DFT results

K$_2$NaAlP$_2$ (Ibam) by an estimate of Eu²⁺'s light (r2SCAN+U ΔSCF and a learned potential's force constants) => estimated energy difference between the Eu(II) absorption and emission maxima 0.29 eV, estimated Eu(II) PL linewidth at T = 300 K 210 meV
hexagonal potassium silicofluoride (P6$_3$mc) by an estimate of Eu²⁺'s light (r2SCAN+U ΔSCF and a learned potential's force constants) => estimated energy difference between the Eu(II) absorption and emission maxima 0.31 eV, estimated Eu(II) PL linewidth at T = 300 K 215 meV
Rb$_6$Ba$_3$P$_4$S$_{16}$ (P$\bar{4}$) by an estimate of Eu²⁺'s light (r2SCAN+U ΔSCF and a learned potential's force constants) => estimated energy difference between the Eu(II) absorption and emission maxima 0.40 eV, estimated Eu(II) PL linewidth at T = 300 K 252 meV